Au3Lu3Sb4 in No. 220, scandium substituting for lutetium (ScLu), 1/12 substitution
functional: r2SCAN+SOC
remark: doubtful: it includes the strain energy of another functional's geometry
energy of substitution: 0.4 eV

MgO6Si2Sn, neutral antisite magnesium on the silicon sublattice (MgSi) in a sheet, 30-atom supercell
functional: SCAN+rVV10
remark: doubtful
electron affinity: 4.4 eV

alpha-WB in I41/amd, (100) surface, 4.7 Å film
functional: DFT (PBEsol)
D(E) averaged from about 0.2 eV below to about 0.2 eV above EF: 0.567 states/eV per atom

NaMgSb in P4/nmm, Sn substituting for Sb, 1 in 16
functional: PET-OMat-S (machine-learned potential)
energy of substitution: 1.1 eV

Al2AsB2P3(11-20) surface in No. 156, 3.5 Å thick film
functional: hybrid DFT (HSE06)
electron affinity: 4.0 eV

As3Ga5N2 in No. 5, neutral gallium self-interstitial (Ga_i), 30-atom cell, μi = μi(pure element)
functional: DFT (PBEsol)
defect formation energy: 3.0 eV

AlMgY in No. 194
functional: DFT (PBEsol)
volume per atom: 22 Å3/atom

Ba6GaSb2 in P31m, neutral H interstitial, 27-atom cell, from the pure elements
functional: optPBE-vdW
remark: doubtful: it includes the strain energy of another functional's geometry
defect formation energy: -0.9 eV

NNi2W3 in No. 213, oxygen substituting for nitrogen (ON), 1/4 substitution
functional: DFT (PBEsol)
energy of substitution: -0.2 eV

Sr3HfGe2O9 in P-3m1, Bi substituting for Ge, 1 in 6
functional: MS-B86bl
total spin moment per cell: 0.926 Bohr magnetons
largest local spin magnetic moment μ_spin: 0.223 Bohr magnetons

CN3Nb2Ti2 in No. 12, oxygen substituting for nitrogen (ON) (next to 3 Nb and 3 Ti), 8.33% O-doped
functional: DFT (r2SCAN)
D(E) averaged from about 0.4 eV below to about 0.4 eV above EF: 0.327 states/eV per atom

AuZn in No. 198, neutral gold-site vacancy (VAu), 32-atom supercell
functional: vdW-DF3-opt1
D(E) averaged from about 0.4 eV below to about 0.4 eV above EF: 0.280 states/eV per atom

CsSnSb in P63mc, (11-20) surface, 6.7 Å film
functional: DFT (PBEsol)
computed electronic band gap: 0.7 eV

ScZn2(10-10) surface in No. 194, 4.5 Å thick film
functional: DFT (PBEsol)
D(E) averaged from about 0.2 eV below to about 0.2 eV above EF: 1.127 states/eV per atom

Ta3V3Si2 in R32
functional: DFT (LDA)
D(E) averaged from about 0.4 eV below to about 0.4 eV above EF: 1.131 states/eV per atom

F6MgRh in No. 148, antimony substituting for rhodium (SbRh), 1/4 substitution
functional: r2SCAN+D3(BJ)
total spin moment per cell: 2 Bohr magnetons
largest local spin magnetic moment μ_spin: 0.422 Bohr magnetons

BaNb7O9 in No. 123
functional: HISS
D(E) averaged from about 0.4 eV below to about 0.4 eV above EF: 0.122 states/eV per atom

La2Ni4P3(1 0 0) surface in No. 119, 7.9 Å thick film
functional: N12
remark: doubtful: it includes the strain energy of another functional's geometry
E_surf: 1.6 J/m²

Pt2Si2TiZr in No. 160, neutral platinum-site vacancy (VPt) (next to 4 Si, 3 Ti and 1 Zr), 24-atom supercell
functional: DD-RSH-CAM
computed widest gap in the density of states around EF: 0.910 eV
computed E_LUMO − E_HOMO: 0.910 eV

Ti5WZn2(1 0 0) surface in No. 139, 11.3 Å thick film
functional: HISS
computed electronic band gap: 0.0 eV

S2Se6Sn3Ti in No. 156, neutral antisite titanium on the tin sublattice (TiSn) (site 2 of 3), 36-atom cell, μi = μi(pure element)
functional: GAM
remark: doubtful: it includes the strain energy of another functional's geometry
defect formation energy: -1.2 eV

HT-TiPtGe in Pnma
functional: DFT (PBEsol)
elastic-constant Debye temperature TD: 360.6 K

AlAuS2(0 0 1) surface in No. 15, 11.7 Å thick film
functional: DFT (PBEsol)
valence band maximum below the vacuum level: 5.6 eV

Al2CaPtZn in No. 107, neutral platinum-site vacancy (VPt), 25-atom cell, μi = μi(pure element)
functional: hybrid DFT (HSE06)
remark: doubtful: it includes the strain energy of another functional's geometry
defect formation energy: 2.9 eV